Calculated properties

Calculations on V7Mo (P4/mmm) with DFT-HSE06 yield an energy of formation of -0.03 eV per atom. Calculations on TiSnO3 (R-3c, rhombohedral) with optB88-vdW (remark: doubtful: it includes the strain energy of another functional's geometry) yield an energy of formation of -2.52 eV per atom. Calculations on AgSr5 (P4/mmm, tetragonal) with DFT-r2SCAN yield an energy of formation of -0.07 eV per atom. With DFT-HSE06, we obtain for Al2PtMo4Nb (Pm, monoclinic) an energy of formation of -0.26 eV per atom. With RPA@r²SCAN, we obtain for Ru4Ta (I4/m, tetragonal) an energy of formation of -0.08 eV per atom. With DFT-HSE06, we obtain for Ir6Pt (C2/m) an energy of formation of 0.03 eV per atom. Calculations on Ni4FeMn (Pmmm, orthorhombic) with DFT-PBEsol yield an energy of formation of -0.02 eV per atom. Calculations on WCaO4 (P2/c, monoclinic) with DFT-PBEsol yield an energy of formation of -2.70 eV per atom. Experimentally, WCaO4 (tetragonal, I41/a) has a formation enthalpy of -1640.2 kJ/mol (298 K). Calculations on Sn2Au2Co (P3m1, trigonal) with DFT-HSE06 (remark: doubtful: a missing or small moment may come from starting with too little spin, or none) yield an energy of formation of 0.16 eV per atom. With DFT-r2SCAN, we obtain for Zn3Se2Te (P31m) an energy of formation of -0.73 eV per atom. With PBEsol+D3, we obtain for Al4GaP2As3 (R3m, rhombohedral) (remark: doubtful: it includes the strain energy of another functional's geometry) an energy of formation of -0.46 eV per atom. With DFT-PBEsol, we obtain for NaCsPo (P4/nmm, tetragonal) an energy of formation of -0.89 eV per atom.